Computed values

Calculations on 4H-SiC(000-1), with one H on each top C atom, after replacing 12.2 H per nm² by Cl (0.98 nm² cell) with r2SCAN+rVV10 (remark: a rebuilt layer, which a real surface needn't reach; from a provisional projection; on the hexagonally stacked one of this polytype's two terraces) yield a bond-averaged Cl-Si ICOHP for added Cl atoms with Si coordination number 1 of -8.11 eV and a mean ICOBI per Cl–Si bond, added Cl with 1 Si neighbors of 0.93.